Simulation summary

* triclinic B1 Cu16 O32 Y7 (space group P1): HSE06 hybrid DFT ρ 5.92 g/cm^3, formation energy ΔEcp relative to the most competing phases 78 meV per atom